First-principles data

At the DFT (PBEsol) level, Zr3Se4 (space group #12) (remark: without LO-TO splitting) shows a highest Γ-point phonon frequency of 257 1/cm.
According to HSE06 hybrid DFT, a (100)-oriented ordered Mg0.5Cd0.5S surface (space group #33) (film thickness 7.1 Å) has a mean NN distance of 2.399 Å, a film thickness measured between the outermost atomic centers of 5.184 Å and a shortest interatomic distance of 2.332 Å.
At the r2SCAN meta-GGA level, Nb2SnO6 (space group #12) (remark: doubtful) shows an electron effective mass of 0.96 m_e.
At the DFT (PBEsol) level, a (100)-oriented Cs2SCl4Br2 surface (space group #139) (film thickness 11.1 Å) shows an IP of 6.44 eV.
At the PET-MAD-S 1.6 (machine-learned potential) level, Pd3Ag2Hg2 (space group #15) shows a ΘD (elastic) of 201.8 K.
At the DFT-LDA level, a scandium substitutional on cadmium in chalcopyrite CdSiAs2 (1/8 substitution) (remark: doubtful: it includes the strain energy of another functional's geometry) shows a substitution energy of -0.52 eV.
According to HSE06 hybrid DFT, MgY4Ga3 (space group #123) has a density of electronic states g(E) within roughly 0.4 eV on either side of the Fermi level of 0.424 states/eV per atom.
According to MS0, cubic ZrV2O7 (space group #205) (remark: doubtful: it includes the strain energy of another functional's geometry) has a heat of formation of -2.86 eV/atom.
At the r2SCAN+rVV10+SOC level, a lead substitutional on antimony (next to 1 Au, 2 Pd and 1 Sb) in Pd3AuSb8 (space group #148) (1/16 substitution) (remark: doubtful: it includes the strain energy of another functional's geometry) shows a substitution energy of 0.36 eV.
According to DFT-LDA, NbRh (space group #11) has a density of electronic states g(E) within roughly 0.2 eV on either side of the Fermi level of 0.757 states/eV per atom and an average vF of 4.507 10⁵ m/s.
According to r2SCAN meta-GGA, a neutral vacant aluminum site (6-fold site) in Ru5Al6 (space group #12) (supercell size: 33 atoms) has a density of electronic states g(E) within roughly 0.4 eV on either side of the Fermi level of 0.724 states/eV per atom.
According to DFT (PBEsol), a cadmium substitutional on silver in SrPd4Ag (space group #216) (25% Cd substitution) has a density of electronic states g(E) within roughly 0.4 eV on either side of the Fermi level of 0.617 states/eV per atom.